ZnTe (zinc telluride), complex of a vacant Zn site and interstitial H (Va_Zn–H_i), charge -1, C3v symmetry
functional: HSE06 at r2SCAN's lattice
bond length H-Te (at the defect, 64-site cell, one k-point): 1.669 Å